We ran r2SCAN+U+rVV10 on NaTl₂MnCl₅ (Cmc2₁, #36) and found that its band centre from the valence band top (filled shells, Cl 3p) is -2.19 eV.
We ran r2SCAN+rVV10 on InRhCl6 (C2) and found that its band centre from the valence band top (filled shells, Cl 3p) is -2.64 eV.
When CsVPS₅ (P1̄, #2) is calculated with r2SCAN+rVV10, the band centre from the valence band top (filled shells, S 3p) is -2.99 eV.
When Rb2NpCl8 (C2/m) is calculated with r2SCAN+U, the band centre from the valence band top (filled shells, Cl 3p) is -1.58 eV.
When Ag₄HgSi₂S₇ (Cc, #9) is calculated with r²SCAN, the band centre from the valence band top (filled shells, S 3p) is -3.26 eV.
We ran r2SCAN+rVV10 on Rb₄GeBr₆ (R3̄c, #167) and found that its band centre from the valence band top (filled shells, Br 4p) is -1.68 eV.
When AgInSnSe₄ (Imma, #74) is calculated with r2SCAN+rVV10, the band centre from the valence band top (filled shells, Sn 5s) is -7.60 eV, the electrons per atom (filled shells, Sn 5p) is 2.0, the electrons per atom (filled shells, Se 4p) is 4.6 and the band centre from the valence band top (filled shells, Se 4p) is -2.39 eV.
We ran r2SCAN+rVV10 on FrGdMnSe₃ (Cmcm, #63) and found that its band centre from the valence band top (filled shells, Se 4p) is -1.88 eV.
When TlAgBe₂Cl₆ (C2/c, #15) is calculated with r²SCAN, the band centre from the valence band top (filled shells, Cl 3p) is -2.62 eV.
When Cs₂RbScBr₆ (Pmmn, #59) is calculated with r2SCAN+rVV10, the band centre from the valence band top (filled shells, Br 4p) is -1.10 eV.
We ran r2SCAN+rVV10 on AlSnS2 (C2/c) and found that its band centre from the valence band top (filled shells, S 3p) is -3.96 eV.
When GdAtCl₂ (C2/m, #12) is calculated with r2SCAN+rVV10, the band centre from the valence band top (filled shells, Cl 3p) is -2.75 eV.
We ran r2SCAN+rVV10 on C₂₀H₃₂Cl₉In₃P₄ (P1, #1) and found that its band centre from the valence band top (filled shells, H 1s) is -4.93 eV, its electrons per atom (filled shells, Cl 3p) is 5.5 and its band centre from the valence band top (filled shells, Cl 3p) is -1.89 eV.
We ran r2SCAN+rVV10 on ScPSe₂S₂ (P1̄, #2) and found that its band centre from the valence band top (filled shells, S 3p) is -2.76 eV.
We ran r²SCAN on rhombohedral AgBiSe2 (R-3m) and found that its band centre from the valence band top (filled shells, Se 4p) is -2.90 eV.
When Ag₂ZrSe₂S (C2/m, #12) is calculated with r²SCAN, the band centre from the valence band top (filled shells, S 3p) is -3.31 eV.
When RbNa₂InBr₄ (P2/m, #10) is calculated with r2SCAN+rVV10, the band centre from the valence band top (filled shells, Br 4p) is -2.10 eV.
We ran r²SCAN on CeCd3P3 (P63/mmc) and found that its band centre from the valence band top (filled shells, P 3p) is -2.69 eV.
When Rb₂BaNpS₄ (P2/m, #10) is calculated with r2SCAN+rVV10, the band centre from the valence band top (filled shells, Np 5f) is -0.96 eV, the electrons per atom (filled shells, S 3p) is 5.0 and the band centre from the valence band top (filled shells, S 3p) is -1.78 eV.
We ran r2SCAN+rVV10 on Cs₄Pb₃Cl₁₀ (I4/mmm, #139) and found that its band centre from the valence band top (filled shells, Cl 3p) is -2.75 eV.
We ran r2SCAN+rVV10 on NaPbZnCl₅ (C2/c, #15) and found that its band centre from the valence band top (filled shells, Cl 3p) is -1.33 eV.
We ran r2SCAN+rVV10 on RbTlSe (P2₁/m, #11) and found that its band centre from the valence band top (filled shells, Se 4p) is -1.49 eV.
When Rb₂CaGeBr₆ (Fm3̄m, #225) is calculated with r2SCAN+rVV10, the band centre from the valence band top (filled shells, Br 4p) is -1.83 eV.
When SnSbAsSe (R3m) is calculated with r2SCAN+rVV10, the band centre from the valence band top (filled shells, Se 4p) is -2.90 eV.
We ran r2SCAN+rVV10 on KAuPaTe₃ (Cmcm, #63) and found that its band centre from the valence band top (filled shells, Pa 5f) is -0.70 eV, its electrons per atom (filled shells, Te 5s) is 1.7, its band centre from the valence band top (filled shells, Te 5s) is -11.32 eV, its electrons per atom (filled shells, Te 5p) is 4.5 and its band centre from the valence band top (filled shells, Te 5p) is -2.78 eV.
We ran r2SCAN+rVV10 on BaTh₂S₅ (P2₁/c, #14) and found that its band centre from the valence band top (filled shells, S 3p) is -1.99 eV.
We ran r2SCAN+rVV10 on BaLaAuSe₃ (Cmcm, #63) and found that its band centre from the valence band top (filled shells, Au 5d) is -3.62 eV, its electrons per atom (filled shells, Se 4p) is 4.9 and its band centre from the valence band top (filled shells, Se 4p) is -2.25 eV.
When Y₂AcIn₃Te₆ (C2/m, #12) is calculated with r2SCAN+rVV10, the band centre from the valence band top (filled shells, Ac 5f) is -4.08 eV, the electrons per atom (filled shells, Te 5s) is 1.7, the band centre from the valence band top (filled shells, Te 5s) is -11.67 eV, the electrons per atom (filled shells, Te 5p) is 4.5 and the band centre from the valence band top (filled shells, Te 5p) is -3.24 eV.
When KInSe₂ (C2/c, #15) is calculated with r2SCAN+rVV10, the band centre from the valence band top (filled shells, Se 4p) is -1.42 eV.
When CsTl₂CaCl₅ (Immm, #71) is calculated with r2SCAN+rVV10, the band centre from the valence band top (filled shells, Cl 3p) is -1.58 eV.
We ran r2SCAN+rVV10 on CsYZnTe₂Se (Cmcm, #63) and found that its band centre from the valence band top (filled shells, Te 5s) is -10.45 eV, its electrons per atom (filled shells, Te 5p) is 4.9, its band centre from the valence band top (filled shells, Te 5p) is -1.70 eV, its electrons per atom (filled shells, Se 4p) is 5.0 and its band centre from the valence band top (filled shells, Se 4p) is -2.61 eV.
When K2PuBr6 (C2/m) is calculated with r2SCAN+U, the band centre from the valence band top (filled shells, Br 4p) is -1.16 eV.